DFT results

Sn3PtS8 [P2/m] by HSE06+D3 → enthalpy of formation -0.51 eV per atom
InScAg2Te4 [I-42m] by r2SCAN+rVV10 → enthalpy of formation -0.52 eV per atom
Cu2TlSbS4 [Ama2] by DFT-HSE06 → enthalpy of formation -0.19 eV per atom
PbBaCs2Cl6 [P2_1/c] by r2SCAN+rVV10 → enthalpy of formation -2.25 eV per atom
W2ScC3 [Immm] by DFT-r2SCAN → enthalpy of formation -0.24 eV per atom
SnOs2RuW3Ta2Ti [P4/nmm] by r2SCANh → enthalpy of formation -0.39 eV per atom
Si2C [Pna21] by DFT-r2SCAN → enthalpy of formation 0.48 eV per atom
SnS2 [R-3m] by HSE06+D3 → enthalpy of formation -0.51 eV per atom [experiment: SnS2 (P-3m1): formation enthalpy -0.578 eV/atom (298 K)]
wurtzite LiF by DFT-r2SCAN → enthalpy of formation -3.14 eV per atom [experiment: LiF (Fm-3m): formation enthalpy -616 kJ/mol (298.15 K)]
SrCaTi2Pd4Sb4 [I-4] by DFT-r2SCAN → enthalpy of formation -0.80 eV per atom
Pm3Pd20P7 [Fm-3m] by DFT-r2SCAN → enthalpy of formation -0.62 eV per atom
Fe4V2GeSi [P4/mmm] by DFT-r2SCAN → enthalpy of formation -0.25 eV per atom
La3N2F3 [C2/m] by r2SCANh → enthalpy of formation -3.01 eV per atom
Pt2TeSe2 [R-3m] by vdW-DF3-opt2 → enthalpy of formation -0.33 eV per atom
Tc2CdO8 [P-3m1] by optB86b-vdW → enthalpy of formation -1.47 eV per atom
Cs3SbTe4 [Pnma] by r2SCAN+rVV10 → enthalpy of formation -0.87 eV per atom
In3GaS4 [Pm] by DFT-r2SCAN → enthalpy of formation -0.69 eV per atom
Pt2IrRa6 [C2/m] by DFT-r2SCAN → enthalpy of formation -0.45 eV per atom
RuPaGe [Pnma] by DFT-r2SCAN → enthalpy of formation -0.69 eV per atom
Cd3SiAs6 [Pnn2] by r2SCAN+rVV10 → enthalpy of formation -0.08 eV per atom
Zn3Si2As6H4 [Fdd2] by r2SCANh → enthalpy of formation -0.16 eV per atom
SnZnTl2Te4 [I-42m] by r2SCAN+rVV10 → enthalpy of formation -0.37 eV per atom
InYCaBaTe4 [P2/m] by DFT-r2SCAN → enthalpy of formation -1.57 eV per atom
Hg2PoTe [P2/m] by r2SCAN+rVV10 → enthalpy of formation -0.09 eV per atom